Computed values

- tetragonal Sr-Mg-Ga-Al compound SrMgGa2Al (space group I-4m2, #119): HSE06 calculated energy gap 0.00 eV
- tetragonal potassium sodium cadmium sulfide KNaCdS2 (space group I-4m2, #119): HSE06 calculated energy gap 2.44 eV
- monoclinic LuO7ScSi2 (space group C2, #5): AM05 calculated energy gap 4.65 eV
- monoclinic Ag2GeHgSe3Te (space group Cm, #8), at a pressure of 1 GPa: HSE12 calculated energy gap 0.78 eV
- CsRbNa2Se2 (space group P4mm): HSE06 calculated energy gap 2.90 eV
- In2S3 (space group C2/m): r2SCAN+D3(BJ) calculated energy gap 1.33 eV; vs experiment: In2S3 (I41/amd): band gap 2.1 eV
- ScPtCu (space group I4mm): HSE06 calculated energy gap 0.00 eV
- wurtzite boron arsenide (space group P63mc, #186), uniaxially strained by -1.5% along [0001]: mTASK calculated energy gap 1.54 eV; vs experiment: unstrained BAs (F-43m): band gap 1.8 eV (approximate value)
- hexagonal delafossite CuO2Y, (10-10) plane strained biaxially by +1.6%, remaining dimensions unchanged: HSE06 calculated energy gap 4.00 eV; vs experiment: unstrained CuO2Y (phase not stated): optical gap 3.5 eV
- orthorhombic zirconium tungsten molybdenum silicide ZrW2MoSi8 (space group Pmmm, #47): HSE06 calculated energy gap 0.00 eV
- MgZnSeS (space group P1): r2SCAN calculated energy gap 2.47 eV
- monoclinic BTO (space group P21/m, #11): CAM-B3LYP calculated energy gap 8.85 eV; vs experiment: BaTiO3 (perovskite, P4mm): band gap 3.3 eV (approximate)
- stannite-type CdCu2GeTe4, at a pressure of 1.5 GPa: r2SCAN0 (remark: doubtful) calculated energy gap 1.49 eV
- tetragonal AgAsIn2S2 (space group I-4m2, #119), at a pressure of 4 GPa: PBEsol+D3 calculated energy gap 0.00 eV
- orthorhombic Y-Ni-Ga compound YNi4Ga (space group Cmmm, #65): HSE06 calculated energy gap 0.00 eV
- orthorhombic cadmium orthostannate, (100) plane strained biaxially by +2.4%, remaining dimensions unchanged: GW (G₀W₀@r2SCAN) calculated energy gap 1.44 eV